Task: estimate the GGA-PBE result for the orthorhombic zinc monoantimonide (100) surface (9.4 Å film).
Answer: E_surf 0.3 J/m²

Task: estimate the GGA-PBEsol result for the scandium aluminate (11-20) surface (space group R3c) (5.1 Å film).
Answer: E_surf 1.5 J/m²

Q: What does PET-MAD-S 1.6 (machine-learned potential) give for the (11-20) surface of Ga2InAsSb2 (space group P3m1) (4.3 Å film)?
A: The E_surf is 0.4 J/m².

Task: estimate the GGA-PBE result for the (110) surface of zinc-blende InP (space group F-43m) (4.2 Å film).
Answer: E_surf 0.5 J/m²
Experimentally, it has a surface energy of 0.86 J/m² ((110) face, fracture surface energy).